Calculated properties

hybrid DFT (HSE06) gives HfScZn2 in Fm-3m a theoretical band gap of 0.00 eV. GLLB-SC gives Ca₂Cu₄Te₃Se in Cm a theoretical band gap of 1.41 eV.